TaCaO3 in Pnma, no. 62, (210) surface plane by r2SCAN -> surface energy 1.09 J/m²
AlOs4TaTiSc in P4/mmm, no. 123, (102) surface plane by PBEsol -> surface energy 3.16 J/m²
BeGa2SiAs4 in I-4, (110) surface by r2SCAN (remark: may be polar) -> surface energy 0.90 J/m²
AgRuS2O8 in C2/m, no. 12, (001) surface plane by r2SCAN -> surface energy 0.37 J/m²
In3Te2 in R-3m, no. 166, (01-15) surface plane by RPBE -> surface energy 0.09 J/m²
Mg4KP3 in R-3m, no. 166, (0001) surface plane by r2SCAN -> surface energy 0.47 J/m²
AgBa4Na3Te4F4 in P-42m, no. 111, (111) surface plane by r2SCAN+rVV10 -> surface energy 0.56 J/m²
Ru2SmSi2 in P2_1/m, no. 11, (001) surface plane by r2SCAN -> surface energy 1.63 J/m²
Cs2W3O8F4 in C2, (001) surface by r2SCAN+rVV10 -> surface energy 0.24 J/m²
YB2C in Pbam, (011) surface by r2SCAN -> surface energy 2.01 J/m²
Bi4SnIn4 in I4/m, no. 87, (310) surface plane by r2SCAN+rVV10 (remark: perhaps lowered by a distortion) -> surface energy 0.38 J/m²
Ta12C7 in P31m, no. 157, (11-21) surface plane by r2SCAN -> surface energy 2.88 J/m²
Co3NiGe6Te6 in R-3, no. 148, (11-20) surface plane by r2SCAN -> surface energy 0.78 J/m²
In2ScTl3Se6 in C2/m, no. 12, (100) surface plane by r2SCAN+rVV10 -> surface energy 0.33 J/m²
AuPdNb6 in Pm-3, no. 200, (221) surface plane by r2SCAN -> surface energy 2.43 J/m²
Zr4CuAl7 in R-3m, (10-11) surface by r2SCAN -> surface energy 1.89 J/m²